Compound	Space group	System	lab value	Functional	Remark	Result
Sm<sub>2</sub>MnTiO<sub>6</sub>	P2<sub>1</sub>/c	-	-	r2SCAN+U, with HSE06's ε∞	-	frequency of the highest optical mode at the Γ point (LO–TO splitting included) 681 cm^-1; largest principal refractive index 2.19
rhombohedral bismuth(III) telluride	-	(0001) facet	Bi2Te3 (R-3m): ionisation energy 5.3 eV (photoemission threshold)	r²SCAN	-	E<sub>vac</sub> − E<sub>VBM</sub> 5.67 eV
Li3RuO4	P2/c	(010) surface	-	r²SCAN	-	surface energy γ 0.85 J m-2
Heusler Co<sub>2</sub>TiAl	-	-	-	r2SCAN+DMFT at 600 K with a fixed double counting	with mostly assumed scattering	paramagnetic-state electron thermal conductivity at 600 K from dynamical mean-field theory 14.8 W m-1 K-1
NiAsO<sub>3</sub>	P-31m	temperature: 300	-	r2SCAN+U	-	Γ<sub>4ph</sub>/Γ<sub>total</sub> of heat-carrying phonons at room temperature (r2SCAN+U, BTE) 3.1 %; MFP above which phonons contribute half of κ<sub>L</sub> at room temperature from the Boltzmann transport equation with r²SCAN+U 88.5 nm
hcp gadolinium metal	P6<sub>3</sub>/mmc	(10-10) facet	-	r²SCAN	-	surface energy γ 1.01 J m-2
Ba<sub>3</sub>TaAs<sub>3</sub>O	Pnma	-	-	strained cells' levels (r2SCAN, without spin-orbit coupling)	-	deformation potential constant for holes 2.2 eV
G-phase Ta6Fe16Si7	Fm-3m	-	-	r²SCAN	-	shear modulus 98 GPa; elastic modulus 252 GPa
ZnIn<sub>2</sub>SnO<sub>6</sub>	R3	-	-	HSE06	-	calculated bandgap energy 3.04 eV
Cu<sub>2</sub>CdSiTe<sub>2</sub>S<sub>2</sub>	C2	-	-	HSE06	-	HSE06 lattice thermal conductivity in the a direction at room temperature from the phonon BTE 3.18 W m-1 K-1; BTE-calculated LTC along the b axis at room temperature using HSE06 3.63 W m-1 K-1; phonon thermal conductivity along c at room temperature from Boltzmann transport calculations with the HSE06 hybrid functional 3.64 W m-1 K-1; phonon mean free path at 50% cumulative lattice thermal conductivity at room temperature (BTE, HSE06) 123.1 nm; Tr(κ<sub>L</sub>)/3 of the isotope-pure crystal at room temperature from the phonon Boltzmann equation with HSE06 3.49 W m-1 K-1; relative weight of the four-phonon channel in the scattering of phonons that carry heat, from HSE06-based Boltzmann transport at room temperature 13.7 %
CaAcZn<sub>2</sub>	Fm-3m	-	-	PBEsol	-	density ρ 6.29 g/cm3; decomposition energy ΔE<sub>d</sub> (compound minus competing phases) -15 meV per atom; density of states at the Fermi level 0.63 per eV per atom
Sc2In3	P4/m	-	-	r²SCAN	-	calculated bandgap energy 0.00 eV
FeTiO3	P-1	-	-	HSE06, on the structure from r2SCAN+U	-	optical dielectric constant ε<sub>∞</sub> calculated with HSE06 5.27
Sc<sub>7</sub>Si<sub>2</sub>Te<sub>2</sub>	Imm2	-	-	r2SCAN+rVV10	-	bulk modulus B 80 GPa
Ge(SeO3)2	P21/c	-	-	r2SCANh	-	volume per atom 14.1 A^3/atom
defect chalcopyrite cadmium indium telluride	-	(103) facet	-	r2SCAN+rVV10	-	surface energy γ 0.51 J m-2